Pd20Te7(10-11) (R-3)/CaNb2O4(010) (Pbcm) interface
functional: r2SCAN+rVV10
remark: this method failed a lab check: work of separation
work of separation W_sep: 1.56 J/m²

molybdenum trioxide (100) (Pnma)/copper aluminum ditelluride (001) (I-42d) interface
functional: r2SCAN+rVV10
work of separation W_sep: 0.13 J/m²
shortest nearest-neighbor distance across the interface: 3.13 Å
interface dipole: 1.45 eV

hafnium oxide (010) (Pbca)/YCuO2(10-10) (P63/mmc) interface
functional: r2SCAN+rVV10
work of separation W_sep: 2.26 J/m²
shortest nearest-neighbor distance across the interface: 1.87 Å
interface dipole: 1.27 eV

TiRu(111) (Pm-3m)/AlGa3N4(010) (Cm) [wurtzite (11-20)] interface
functional: r2SCAN+rVV10
remark: this method failed a lab check: work of separation
work of separation W_sep: 3.29 J/m²

lutetium pyrosilicate (010) (C2/m)/SrCuAs(0001) (P63/mmc) interface
functional: r2SCAN+rVV10
work of separation W_sep: 1.46 J/m²
shortest nearest-neighbor distance across the interface: 2.37 Å
interface dipole: -0.41 eV

titanium disilicide (010) (Cmcm)/tetrapalladium sulfide (001) (P-421c) interface
functional: r2SCAN+rVV10
work of separation W_sep: 4.85 J/m²
shortest nearest-neighbor distance across the interface: 2.35 Å
V_CPD: 0.50 eV

tantalum oxynitride (11-1) (P21/c)/calcium orthogermanate (101) (Pnma) interface
functional: r2SCAN+rVV10
work of separation W_sep: 1.39 J/m²
shortest nearest-neighbor distance across the interface: 2.05 Å
interface dipole: 3.46 eV

aluminum phosphide (110) (F-43m)/tin dioxide (110) (P42/mnm) interface
functional: r2SCAN+rVV10
work of separation W_sep: 1.81 J/m²
shortest nearest-neighbor distance across the interface: 1.68 Å
interface dipole: -0.88 eV